Computed values

formula & space group & case & theory & remark & axial ⁶³Cu hyperfine coupling b (A∥ = a + 2b) [MHz] \\
\hline
rutile titanium dioxide & No. 136 & Cu substitutional on Ti ($\mathrm{Cu_{Ti}}$), charge -1, spin 1, about D2h symmetry, nucleus: Cu with 6 O at 1.99 Å, part of the defect and with the most spin & r²SCAN on HSE06 geometries & transition-metal guests' couplings missed their lab check; the orbital term is left out, and may be large & -13.1 \\
alpha-quartz SiO2 & P3221 & Cu on Si's site, charge -1, spin 1, about C2 symmetry, nucleus: Cu with 4 O at 1.81 to 1.82 Å, part of the defect and with the most spin & HSE & transition-metal guests' couplings missed their lab check; the orbital term is left out, and may be large & 49.4 \\
bixbyite indium oxide & No. 206 & Cu substitutional on In ($\mathrm{Cu_{In}}$), charge 0, spin 1, on the In site with 6 O at a mean 2.18 Å, about S6 symmetry, nucleus: Cu with 6 O at 2.05 to 2.06 Å, part of the defect and with the most spin & HSE & transition-metal guests' couplings missed their lab check; the orbital term is left out, and may be large & -20.7 \\